DFT results

| Formula | Space group | Theory | Enthalpy of formation [eV/atom] |
|---|---|---|---|
| W2Rh5Ir | Amm2 | r²SCAN | -0.3 |
| Zr2Pd2In | P4/mbm | r²SCAN | -0.7 |
| CsTlMgBr6 | P312 | r2SCAN+rVV10 | -1.3 |
| LaAg2MnCl8 | P-1 | r2SCAN+U+rVV10 | -1.5 |
| Pb2CrTaO6 | Fm-3m | r2SCAN+U | -2.3 |
| SrYAgSe3 | C2/m | r2SCAN+rVV10 | -1.8 |
| Li3Y2US6 | C2/m | r²SCAN | -2.0 |
| LiVFeSi | F-43m | r²SCAN | -0.3 |
| Zr2S3 | P21/m | r²SCAN | -1.8 |
| CaZnSb2 | I4/mmm | r2SCAN+rVV10 | -0.6 |
| YAuAl | Pnma | r²SCAN | -0.9 |
| Rb2TlTcI8 | P2/m | r2SCAN+rVV10 | -0.7 |
| CaGeF | R-3m | r²SCAN | -2.3 |
| Ti6RhPd | Cmmm | r²SCAN | -0.3 |
| Hf2CuAs4 | P-4m2 | r²SCAN | -0.7 |
| CaFe(SO4)2 | C2/m | r2SCAN+U | -2.0 |
| Ag2ZnBi | P4/mmm | r²SCAN | 0.1 |
| RbHg2ZnF8 | P-1 | r²SCAN | -1.9 |
| BaGa2TiO6 | C2/c | r²SCAN | -2.6 |
| Sr6Au2O | P21/c | r²SCAN | -1.0 |
| Sc3MnRh4 | R-3m | r²SCAN | -0.9 |
| C13H13NO4 | C2 | r2SCAN+rVV10 | -0.2 |
| CsHg2VCl8 | P-1 | r2SCAN+rVV10 | -1.4 |
| PdCrPaO6 | P-31c | r²SCAN | -2.2 |
| Y4CuZn | P4/mmm | r²SCAN | -0.2 |
| Rb2Tb2NpS6 | C2/m | r2SCAN+rVV10 | -2.1 |
| La2Ni3GaGe4 | P-4m2 | r²SCAN | -0.7 |
| MgNiGa4 | Cmcm | r²SCAN | -0.2 |
| ZrGaAl6 | Cmmm | r²SCAN | -0.1 |
| CaMg4Cu2 | Cmmm | r²SCAN | 0.0 |
| Zr3Ni6Ga2 | Im-3m | r²SCAN | -0.5 |
| YCu3P2 | P-3m1 | r²SCAN | -0.6 |